DFT results

formula	case	theory	remark	interatomic distance between bonded C and H atoms [angstrom]	vertical position with respect to the top non-H surface atom prior to adsorption [angstrom]
a-SiO<sub>2</sub> (4.1 OH/nm²)	C atom (in C16H41HfN4; bonded to 3 H and C; C-C 1.53 Å; one of 7 alike) of reacted Hf(NEt2)4 (turned into C16H41HfN4 (with H from the slab, on O)), surface coverage 0.34 nm⁻²	r²SCAN+rVV10	one small patch, and a learned potential made the glass; the surface is metastable, as it has a lower form; other products may be lower	1.09	3.2